Simulation summary

CuLi2Sb (F-43m, #216), (001) in-plane biaxial strain of +1%
functional: PET-MAD-S 1.6+D3(BJ) (machine-learned potential)
lowest optical phonon at the zone centre (negative if imaginary): 132.2 cm⁻¹

WC-type NNb
functional: PET-OMat-S (machine-learned potential)
lowest optical phonon at the zone centre (negative if imaginary): 522.4 cm⁻¹

Cr3Ge (Pm-3n), on the lattice of Cr3Si
functional: MACE-MPA-0 (machine-learned potential)
lowest optical phonon at the zone centre (negative if imaginary): 168.6 cm⁻¹

MoS2, two-dimensional structure, uniaxial strain of +1.6% in the sheet plane, transverse to the shortest primitive vector, no Poisson relaxation
functional: PET-OMAD-S (machine-learned potential)
lowest optical phonon at the zone centre (negative if imaginary): 259.7 cm⁻¹

CuSe (P42/mmc, #131)
functional: LDA
lowest optical phonon at the zone centre (negative if imaginary): 97.04 cm⁻¹

AlBP2 (P-4m2)
functional: PBEsol
lowest optical phonon at the zone centre (negative if imaginary): 178.6 cm⁻¹

CdHg3Mg2O6 (R3, #146)
functional: MACE-MPA-0 (machine-learned potential)
lowest optical phonon at the zone centre (negative if imaginary): 34.95 cm⁻¹

AlGa3P4 (P-43m, #215), (001) in-plane biaxial strain of +1.5%
functional: GFN1-xTB (tight binding)
lowest optical phonon at the zone centre (negative if imaginary): 91.25 cm⁻¹

SnS2 (Pa-3)
functional: PET-MAD-S 1.6 (machine-learned potential)
lowest optical phonon at the zone centre (negative if imaginary): 61.82 cm⁻¹

AlAs, (001) in-plane biaxial strain of -1%
functional: GFN1-xTB (tight binding)
lowest optical phonon at the zone centre (negative if imaginary): 342.2 cm⁻¹

Bi2GeSe2Te2 (Imm2, #44)
functional: SevenNet-l3i5 (machine-learned potential)
lowest optical phonon at the zone centre (negative if imaginary): -102.9 cm⁻¹

Pd2CuSn (P21/m)
functional: PET-MAD-S 1.6 (machine-learned potential)
lowest optical phonon at the zone centre (negative if imaginary): 50.79 cm⁻¹

Al2PSb (R3m)
functional: PET-OMAD-S (machine-learned potential)
lowest optical phonon at the zone centre (negative if imaginary): 69.41 cm⁻¹

Ga2O3 (P-3m1, #164)
functional: PBE
lowest optical phonon at the zone centre (negative if imaginary): -106.6 cm⁻¹
mean electronic relative permittivity: 3.868
measured: Ga2O3 (β, C2/m): electronic permittivity = 3.57

GeSiTi2 (P2/m, #10), (001) in-plane biaxial strain of +1.5%
functional: PBE
lowest optical phonon at the zone centre (negative if imaginary): 70.13 cm⁻¹

argutite (GeO2), P = 4.5 GPa
functional: PBE
remark: doubtful
lowest optical phonon at the zone centre (negative if imaginary): 137.7 cm⁻¹